Q: What does HSE06@PBE give for the orthorhombic InGa2P3(010) surface (Imm2) (5.9 Å film)?
A: The calculated electronic band gap is 0.81 eV.

Task: estimate the DFT-HSE06 result for a sheet of WMoTe4 (Cm) (1 layer).
Answer: ionization potential 5.10 eV

Task: estimate the DFT-r2SCAN result for the neutral V_{As} defect (next to 1 Al and 3 Ga) in trigonal GaAl2As2Sb (P3m1) (24-atom cell).
Answer: mean outward NN displacement Δr around the defect -0.343 angstrom and maximum host-atom displacement 0.952 angstrom

Q: What does EAM (force field) give for monoclinic W2Mo3 (C2/m)?
A: The V/N is 15.8 Å3/atom.

Q: What does DFT-r2SCAN give for the neutral V_{Br} defect in rock-salt rubidium bromide (Fm-3m) (32-atom cell)?
A: The maximum site-projected spin moment is 0.010 Bohr magnetons.

Q: What does DFT-HSE06 give for Ta substituting for Zr in CdZrCSe (P3m1) (1 in 9)?
A: The calculated largest gap near E_F is 1.037 eV, the calculated occupied-unoccupied gap is 0.000 eV, the total magnetization of the cell is 1 Bohr magnetons and the maximum site-projected spin moment is 0.150 Bohr magnetons.

Task: estimate the HSE06@PBE result for the monoclinic InGaPAs(010) surface (Cm) (4.1 Å film).
Answer: calculated electronic band gap 2.60 eV

Q: What does DFT-r2SCAN give for the S_{As} defect in orthorhombic InAl3AsPSb2 (Pmm2) (1 in 4)?
A: The cell parameter a is 4.256 angstrom, the unit-cell parameter b is 8.423 angstrom, the c-axis length is 5.929 angstrom, the average distance from the dopant site to its 4 nearest neighbors is 2.525 angstrom and the volume change per atom is -0.327 %.

Task: estimate the DFT-PBEsol result for tetragonal Cd2HgS3 (I-4m2).
Answer: cell parameter a 4.142 angstrom and c-axis length 17.53 angstrom

Task: estimate the DFT-PBE result for the (110) surface of α-WB (I41/amd) (5.6 Å film).
Answer: surface formation energy 2.56 J/m^2

Task: estimate the DFT-PBEsol result for monoclinic YScInAlN4 (Pm).
Answer: formation enthalpy -1.16 eV per atom

Task: estimate the DFT-r2SCAN result for the As_{S} defect (next to 4 Cd) in trigonal Cd5HgS5Se (P31m) (6.67% As).
Answer: cell parameter a 7.260 angstrom, c-axis length 6.892 angstrom, average distance from the dopant site to its 4 nearest neighbors 2.596 angstrom and volume change per atom 0.639 %